Formula  Symmetry  System  Theory  Remark  Result
C  Fd-3m  S on C's site next to a vacancy of C, charge -1, spin 1/2, about D3d symmetry, nucleus: C with 3 C at 1.52 to 1.55 Å and 1 S at 1.97 Å, 1.97 Å from the atom with the most spin, mean of 6 alike  r2SCAN on HSE06 geometries  in a test radical the isotropic part was over 25% off the all-electron value  isotropic ¹³C hyperfine coupling constant 52.2 MHz; axial component b of the carbon-13 hyperfine tensor (A∥ = a + 2b) 9.16 MHz
c-BN  -  vacancy-C pair (VB–CB), charge +1, spin 3/2, about Cs symmetry, nucleus: C with 4 N at 1.45 to 1.52 Å, part of the defect, 4.08 Å from the atom with the most spin  DD-PBE0 on HSE06 geometries  -  isotropic ¹³C hyperfine coupling constant -5.19 MHz; axial component b of the carbon-13 hyperfine tensor (A∥ = a + 2b) 0.62 MHz; N↑ − N↓ in the atom's Voronoi cell -0.006 electrons